Calculated properties

r²SCAN predicts that a niobium-for-hafnium substitution paired with an aluminum-for-hafnium substitution in monoclinic HfO2 (in the q = 0 charge state) has a Bader charge of O (one atom 1.0 Å from the defect's centre) of -1.33 e, a Bader charge of O (one atom 1.7 Å from the defect's centre) of -1.23 e, a Bader charge of O (one atom 2.4 Å from the defect's centre) of -1.43 e, a Bader charge of O (one atom 2.5 Å from the defect's centre) of -1.23 e, a Bader charge of O (one atom 2.7 Å from the defect's centre) of -1.43 e and a Bader charge of O (one atom 2.9 Å from the defect's centre, the lower in value of 2 sorts there) of -1.39 e.